Q: What does r2SCAN+rVV10 give for polar Pca2₁ HfO<sub>2</sub> with cation-site fractions of 3.12% Ba and 3.12% W (zero external stress, one Hf<sub>30</sub>BaWO<sub>64</sub> SQS supercell, one domain, index 1 for the long axis and 3 for the polar axis, pointing along P relative to fluorite) (remark: not checked against measurements)?
A: The elastic constant C44 is 92 GPa, the elastic constant C55 is 88 GPa and the elastic constant C66 is 127 GPa.

Q: What does DFT (r2SCAN) give for polar Pca2₁ Hf<sub>0.5</sub>Zr<sub>0.5</sub>O<sub>2</sub> with cation-site fractions of 6.25% Ga and 6.25% P (zero external stress, one Hf<sub>14</sub>Zr<sub>14</sub>Ga<sub>2</sub>P<sub>2</sub>O<sub>64</sub> SQS supercell, one domain, index 1 for the long axis and 3 for the polar axis, pointing along P relative to fluorite) (remark: not checked against measurements)?
A: The elastic constant C44 is 76 GPa, the elastic constant C55 is 54 GPa and the elastic constant C66 is 71 GPa.